DFT results

Li4Mg2GeSi3Te4S8 [P1] was studied in r2SCANh, where its enthalpy of formation equals -0.96 eV atom⁻¹.
Mg15OsBr6Cl26 [C2/m] was studied in r2SCAN+rVV10, where its enthalpy of formation equals -2.00 eV atom⁻¹.
LiPd2Al [I4/mmm] was studied in r2SCAN, where its enthalpy of formation equals -0.81 eV atom⁻¹.
SrY11Zn2S10 [P21/m] was studied in r2SCAN, where its enthalpy of formation equals -1.95 eV atom⁻¹.
Within r2SCAN, CaCu11 [#141] is found to have an enthalpy of formation of -0.04 eV atom⁻¹.
MoGa3Al [#166] was studied in r2SCAN+rVV10, where its enthalpy of formation equals -0.13 eV atom⁻¹.
Within r2SCAN, K2Mg(O2)2 [#122] is found to have an enthalpy of formation of -1.43 eV atom⁻¹.
Within BEEF-vdW, Ba3Ta6Si4O26 [#189] is found to have an enthalpy of formation of -2.99 eV atom⁻¹.